Calculated properties

DFT (r2SCAN) predicts that cubic V6CoAu (space group Pm-3) has a density of states at the Fermi level with spin-orbit coupling of 1.14 per eV per atom. DFT (r2SCAN) gives Nb4Sn3 (space group I4/mmm) a density of states at the Fermi level with spin-orbit coupling of 0.67 per eV per atom. DFT (r2SCAN) gives tetragonal Y2Au4InGa3 (space group P-4m2) a density of states at the Fermi level with spin-orbit coupling of 0.42 per eV per atom. DFT (r2SCAN) gives orthorhombic VNiRhIr (space group Pmmm) a density of states at the Fermi level with spin-orbit coupling of 0.64 per eV per atom and an E_coh with spin-orbit coupling of 5.59 eV per atom. DFT (r2SCAN) gives tetragonal GdCoOsSi2 (space group I-4m2) a density of states at the Fermi level with spin-orbit coupling of 0.38 per eV per atom. DFT (r2SCAN) gives HfRh4Zn3 (space group P4/mmm) a density of states at the Fermi level with spin-orbit coupling of 0.33 per eV per atom and an E_coh with spin-orbit coupling of 4.64 eV per atom. DFT (r2SCAN) gives tetragonal CaAu5Al (space group I-4m2) a density of states at the Fermi level with spin-orbit coupling of 0.35 per eV per atom. DFT (r2SCAN) gives tetragonal Zr2PtGa2 (space group P4/mbm) a density of states at the Fermi level with spin-orbit coupling of 0.30 per eV per atom. DFT (r2SCAN) predicts that hexagonal BaAg2Sn3 (space group P6/mmm) has a density of states at the Fermi level with spin-orbit coupling of 0.39 per eV per atom. r2SCAN+rVV10 gives La4GeAs2Te (space group P2/m) a density of states at the Fermi level with spin-orbit coupling of 0.16 per eV per atom. DFT (r2SCAN) predicts that tetragonal Ca2Pd4BiSb3 (space group P-4m2) has a density of states at the Fermi level with spin-orbit coupling of 0.38 per eV per atom. DFT (r2SCAN) gives tetragonal La2Pd3Al4Sn (space group P-4m2) a density of states at the Fermi level with spin-orbit coupling of 0.59 per eV per atom. r2SCAN+rVV10 gives triclinic HgIn2ThBr6 (space group P1) a density of states at the Fermi level with spin-orbit coupling of 0.02 per eV per atom. r2SCAN+rVV10 predicts that Cs2RhNp2Se6 (space group P-1) has a density of states at the Fermi level with spin-orbit coupling of 0.27 per eV per atom. DFT (r2SCAN) gives orthorhombic Sc6RuPt5 (space group Cmmm) a density of states at the Fermi level with spin-orbit coupling of 0.56 per eV per atom and an E_coh with spin-orbit coupling of 5.84 eV per atom. DFT (r2SCAN) gives hexagonal Hf2Ti2Al3 (space group P6/mmm) a density of states at the Fermi level with spin-orbit coupling of 0.43 per eV per atom and an E_coh with spin-orbit coupling of 5.04 eV per atom. DFT (r2SCAN) predicts that tetragonal CrPt6Sn (space group P4/mmm) has a density of states at the Fermi level with spin-orbit coupling of 0.98 per eV per atom. DFT (r2SCAN) gives tetragonal Ti2Rh2Au (space group P4/mbm) a density of states at the Fermi level with spin-orbit coupling of 0.65 per eV per atom. DFT (r2SCAN) gives cubic Ti2MnPt (space group Fm-3m) a density of states at the Fermi level with spin-orbit coupling of 0.95 per eV per atom and an E_coh with spin-orbit coupling of 4.96 eV per atom. DFT (r2SCAN) gives orthorhombic Sc3Hf (space group Pmm2) a density of states at the Fermi level with spin-orbit coupling of 1.16 per eV per atom and an E_coh with spin-orbit coupling of 4.47 eV per atom. DFT (r2SCAN) gives trigonal Hf4CP2N (space group P-3m1) a density of states at the Fermi level with spin-orbit coupling of 0.33 per eV per atom and an E_coh with spin-orbit coupling of 6.81 eV per atom. DFT (r2SCAN) gives monoclinic Nb5W5Mo2 (space group C2/m) a density of states at the Fermi level with spin-orbit coupling of 0.50 per eV per atom. DFT (r2SCAN) predicts that monoclinic Sc4Ta2In3N3 (space group C2/c) has a density of states at the Fermi level with spin-orbit coupling of 0.25 per eV per atom. DFT (r2SCAN) predicts that trigonal Ta3C2 (space group P-3m1) has a density of states at the Fermi level with spin-orbit coupling of 0.24 per eV per atom and an E_coh with spin-orbit coupling of 8.24 eV per atom.